compound; space group; method; result
Mg₂MnO₃; P-3m1; r2SCAN+U; "volumetric mass density 4.26 g/cm3; decomposition energy (negative if stable) 14 meV per atom"
KYSiS4; P21; DFT (r2SCAN); "volumetric mass density 2.72 g/cm3; decomposition energy (negative if stable) -37 meV per atom; crystal binding energy relative to isolated atoms 4.70 eV per atom"
Tl₂Mn₃S₄; Ibam; r2SCAN+rVV10; "largest atom-resolved magnetic moment 4.03 μB; net magnetization 0.00 T; energy of the lowest non-ferromagnetic order relative to the ferromagnetic state -335 meV per magnetic atom"
LaYBeO₄; P2₁/c; DFT (r2SCAN); theoretical bandgap energy 4.36 eV
RbAg2SbS4; I-42m; DFT (r2SCAN); "volumetric mass density 4.38 g/cm3; decomposition energy (negative if stable) 10 meV per atom; crystal binding energy relative to isolated atoms 3.10 eV per atom"
SrNbO3; Pnma; DFT (PBE); theoretical bandgap energy 0.00 eV
SrY2S4; Cmcm; DFT (r2SCAN); net spin moment 0.00 μB/atom
NaHSe; Ama2; hybrid DFT (HSE06); theoretical bandgap energy 3.71 eV
AgGaI₄; Pmn2₁; r2SCAN+rVV10; V/N 37.6 Å^3/atom
cubic double perovskite Cs₂AgInBr₆; -; optB86b-vdW; "volumetric mass density 4.83 g/cm3; decomposition energy (negative if stable) 2 meV per atom"
CoSbTe; Pmn2₁; DFT (r2SCAN); formation energy per atom -0.18 eV per atom
Ti₄FeCd; P4/mmm; DFT (r2SCAN); B_0 127 GPa